DFT results

DFT-PBEsol run on rutile-type TiO2–GeO2 superlattice with (001) interfaces, 5 and 1 cation planes in turn, stress-free (remark: not checked against measurements) finished: formation energy ΔEf with respect to 0.833 TiO2 + 0.167 GeO2, both in the rutile structure = 37.2 meV per formula unit